{"compound": "hydroxylated monoclinic HfO2(001), with 7.6 bridging OH per nm²", "system": "C atom (in C9H17N2Zr; bonded to 3 H, N and Zr) of the adsorbed product of the step O-H* + ZrCp(NMe2)3 → O-Zr(C5H5)(NMe2)2* + HNMe2, coverage 0.95 per nm²", "method": "r2SCAN+rVV10", "remark": "the product may have lower forms", "shortest bond length C-H [Å]": 1.09, "longest bond length C-H [Å]": 1.13, "bond length C-N [Å]": 1.46, "bond length C-Zr [Å]": 2.67, "height above the adsorbate-free surface's top heavy atom [Å]": 1.7}